Calculated properties

According to DFT-PBE, the (100) facet of ordered W₀.₅Mo₀.₅Si₂ (C2/m) (12.2 Å film) has a mean distance to the closest neighbouring atom of 2.577 angstrom, a z_max − z_min of the slab's atomic positions of 10.28 angstrom and a shortest interatomic distance d_min of 2.523 angstrom.
According to PBE+D3(BJ), a 2D form of ordered PbSnS₁.₅Se₁.₅ (C2/m) (2 layers) has a mean distance to the closest neighbouring atom of 2.667 angstrom, a vertical distance between the top and bottom atoms of 15.66 angstrom and a mean layer spacing of 9.023 angstrom.
According to DFT-PBE, the (111) facet of bcc In (5.5 Å film) has a mean distance to the closest neighbouring atom of 3.194 angstrom, a z_max − z_min of the slab's atomic positions of 3.236 angstrom and a shortest interatomic distance d_min of 3.115 angstrom.
At the DFT-PBEsol level, the (110) surface of CdZnTe2 (I-42d) (4.4 Å film) shows a mean distance to the closest neighbouring atom of 2.606 angstrom, a z_max − z_min of the slab's atomic positions of 2.935 angstrom and a shortest interatomic distance d_min of 2.553 angstrom.
According to DFT-PBEsol, the (0001) surface of Bi2O3 (R-3c) (6.9 Å film) has a mean distance to the closest neighbouring atom of 2.176 angstrom, a z_max − z_min of the slab's atomic positions of 5.981 angstrom and a shortest interatomic distance d_min of 2.109 angstrom.
According to DFT-PBEsol, the (0001) surface of ilmenite CdSnO3 (R-3) (15.0 Å film) has a mean distance to the closest neighbouring atom of 2.090 angstrom, a z_max − z_min of the slab's atomic positions of 12.96 angstrom and a shortest interatomic distance d_min of 2.044 angstrom.
At the DFT-r2SCAN level, the (100) facet of HfO₂ (Pca2₁) (7.8 Å film) shows a mean distance to the closest neighbouring atom of 1.987 angstrom, a z_max − z_min of the slab's atomic positions of 7.309 angstrom and a shortest interatomic distance d_min of 1.954 angstrom.
At the DFT-PBE level, the (112̄0) facet of ordered PbS₀.₅Se₀.₅ (R3̄m) (4.3 Å film) shows a mean distance to the closest neighbouring atom of 2.763 angstrom, a z_max − z_min of the slab's atomic positions of 1.962 angstrom and a shortest interatomic distance d_min of 2.730 angstrom.
At the DFT-PBEsol level, the (112̄0) facet of ordered Mg₀.₅Zn₀.₅S₀.₅Se₀.₅ (P3m1) (4.0 Å film) shows a mean distance to the closest neighbouring atom of 2.316 angstrom, a z_max − z_min of the slab's atomic positions of 2.659 angstrom and a shortest interatomic distance d_min of 2.249 angstrom.
At the rev-vdW-DF2 level, a 2D form of GeSb₂SeTe₃ (R3m) (1 layer) shows a mean distance to the closest neighbouring atom of 2.946 angstrom, a vertical distance between the top and bottom atoms of 10.86 angstrom and a lattice parameter a of 4.182 angstrom.
At the DFT (LDA) level, the (100) facet of InSc₂N₃ (C2/m) (9.5 Å film) shows a mean distance to the closest neighbouring atom of 2.152 angstrom, a z_max − z_min of the slab's atomic positions of 7.842 angstrom and a shortest interatomic distance d_min of 2.087 angstrom.
At the DFT-PBE level, the (010) facet of ordered Hf₀.₅Zr₀.₅O₂ (Cmmm) (13.8 Å film) shows a mean distance to the closest neighbouring atom of 2.026 angstrom, a z_max − z_min of the slab's atomic positions of 13.23 angstrom and a shortest interatomic distance d_min of 1.965 angstrom.